Simulation summary

Q: What does DFT (PBEsol) give for Ni3Al8 (space group C2/m)?
A: The N(E) within ~0.4 eV of E$_F$ is 0.492 states/eV per atom.

Task: estimate the DFT (r2SCAN) result for ordered Ta$_2$Mo$_{0.5}$W$_{0.5}$Co$_5$ (space group Fmmm, #69).
Answer: N(E) within ~0.4 eV of E$_F$ 0.917 states/eV per atom and alloy formation enthalpy from the Pmmm parent compounds Ta$_2$WCo$_5$ and Ta$_2$MoCo$_5$ -0.248 meV per atom

Q: What does DFT (PBEsol) give for a neutral Al vacancy in Nb6AlGa (space group Pm-3) (32-atom cell)?
A: The N(E) within ~0.4 eV of E$_F$ is 1.277 states/eV per atom.

Q: What does r2SCAN+SOC give for Zn incorporated on the Ga sublattice (Zn$_\text{Ga}$) in Y$_5$Ru$_2$Ga (space group Fmmm, #69) (1/4 substitution)?
A: The N(E) within ~0.4 eV of E$_F$ is 0.706 states/eV per atom.

Task: estimate the OFR2 result for Ag incorporated on the Ru sublattice (Ag$_\text{Ru}$) in RuCoCuAl (space group F$\bar{4}$3m, #216) (1/8 substitution).
Answer: N(E) within ~0.4 eV of E$_F$ 1.010 states/eV per atom, DOS spin polarization near E$_F$ -43.10 %, net spin magnetic moment per cell 11.67 Bohr magnetons and highest spin moment of any atom 1.109 Bohr magnetons

Task: estimate the GFN1-xTB (tight binding) result for WSi4C5 (space group P3m1).
Answer: N(E) within ~0.4 eV of E$_F$ 0.156 states/eV per atom

Task: estimate the EV93 result for a neutral H interstitial in LuCo3B2 (space group P6/mmm) (36-atom cell).
Answer: N(E) within ~0.4 eV of E$_F$ 0.566 states/eV per atom

Task: estimate the rev-vdW-DF2 result for a neutral missing Al atom (v$_\text{Al}$) (12-fold site) in Ca$_2$PdCuAl$_4$ (space group Amm2, #38) (supercell of 32 atoms).
Answer: N(E) within ~0.4 eV of E$_F$ 0.442 states/eV per atom

Task: estimate the DFT (r2SCAN) result for Fe incorporated on the Ir sublattice (Fe$_\text{Ir}$) in SrIr$_2$Zn (space group R$\bar{3}$m, #166) (1/16 substitution).
Answer: N(E) within ~0.4 eV of E$_F$ 0.576 states/eV per atom, DOS spin polarization near E$_F$ 1.59 %, net spin magnetic moment per cell 1.754 Bohr magnetons and highest spin moment of any atom 2.830 Bohr magnetons

Task: estimate the r2SCAN+D3(BJ) result for Hf3ZrTaS10 (space group P3m1).
Answer: N(E) within ~0.4 eV of E$_F$ 0.198 states/eV per atom

Task: estimate the hybrid DFT (HSE06) result for Y$_3$Zr$_2$N$_4$ (space group P$\bar{3}$m1, #164).
Answer: N(E) within ~0.4 eV of E$_F$ 0.317 states/eV per atom

Task: estimate the optPBE-vdW result for Cd incorporated on the In sublattice (Cd$_\text{In}$) (11-fold site) in Sc$_3$Ni$_2$In$_4$ (space group P$\bar{6}$, #174) (1/12 substitution).
Answer: N(E) within ~0.4 eV of E$_F$ 0.480 states/eV per atom

Q: What does DFT (r2SCAN) give for Si incorporated on the Ga sublattice (Si$_\text{Ga}$) in Hf$_4$ZnGa (space group P4/mcc, #124) (1/4 substitution)?
A: The N(E) within ~0.4 eV of E$_F$ is 0.969 states/eV per atom.

Task: estimate the DFT (r2SCAN) result for WCr$_4$Ga (space group F$\bar{4}$3m, #216).
Answer: N(E) within ~0.4 eV of E$_F$ 0.618 states/eV per atom

Q: What does optB88-vdW give for TiTa2NbO8 (space group Pmm2) (remark: doubtful: it relaxed to a cell whose proportions differ from the given one's by over 8%)?
A: The N(E) within ~0.4 eV of E$_F$ is 0.226 states/eV per atom.

Q: What does hybrid DFT (HSE06) give for a neutral missing Mg atom (v$_\text{Mg}$) in Mg$_2$ScCu$_9$ (space group C2/m, #12) (supercell of 36 atoms)?
A: The N(E) within ~0.4 eV of E$_F$ is 0.343 states/eV per atom.

Q: What does DFT (PBEsol) give for a substitutional tungsten impurity at the niobium site (site 3 of 3) in a sheet of ReNb₃Se₈ (site fraction 1/9)?
A: The N(E) within ~0.4 eV of E$_F$ is 0.405 states/eV per atom, the net spin magnetic moment per cell is 0.000 Bohr magnetons and the highest spin moment of any atom is 0.000 Bohr magnetons.

Task: estimate the DFT (r2SCAN) result for Te incorporated on the Se sublattice (Te$_\text{Se}$) in Co$_3$Sn$_2$Se$_2$ (space group R$\bar{3}$m, #166) (1/8 substitution).
Answer: N(E) within ~0.4 eV of E$_F$ 0.489 states/eV per atom, DOS spin polarization near E$_F$ -31.81 %, net spin magnetic moment per cell 14.15 Bohr magnetons and highest spin moment of any atom 1.269 Bohr magnetons

Q: What does r2SCAN+D3(BJ)-ATM give for Sc substituting for Ti (site 2 of 2) in Ti4InC2P (space group P-6m2) (1 in 16)?
A: The N(E) within ~0.4 eV of E$_F$ is 0.464 states/eV per atom.

Q: What does vdW-DF2 give for As substituting for Co in CoSn2 (space group I4/mcm) (1 in 8)?
A: The N(E) within ~0.4 eV of E$_F$ is 0.619 states/eV per atom.

Q: What does DFT (r2SCAN) give for Bi incorporated on the Sn sublattice (Bi$_\text{Sn}$) in SnSbAs$_2$ (space group R3m, #160) (25% Bi doping)?
A: The N(E) within ~0.4 eV of E$_F$ is 0.339 states/eV per atom.

Q: What does DFT (PBEsol) give for Y$_7$ScSi$_8$ (space group C2/m, #12) (short dopant–dopant distance)?
A: The N(E) within ~0.4 eV of E$_F$ is 0.543 states/eV per atom and the energy of the pair relative to the two isolated defects is -0.033 eV.

Task: estimate the DFT (PBEsol) result for In incorporated on the Ga sublattice (In$_\text{Ga}$) (8-fold site) in Y$_2$Pt$_4$ZnGa$_3$ (space group C222, #21) (1/9 substitution).
Answer: N(E) within ~0.4 eV of E$_F$ 0.463 states/eV per atom

Q: What does DFT (PBEsol) give for a neutral Ir antisite on the Sn site (Ir$_\text{Sn}$) in Sr$_3$Ir$_4$Sn$_4$ (space group I$\bar{4}$2m, #121) (supercell of 33 atoms)?
A: The N(E) within ~0.4 eV of E$_F$ is 0.460 states/eV per atom.